Calculated properties

Re₃Ge₃As₄ (Im3̄m) was studied in DFT (r2SCAN), where its atomic volume equals 17 Å^3/atom.

Within DFT (r2SCAN), LiYReH₆ (F4̄3m) is found to have an atomic volume of 10 Å^3/atom.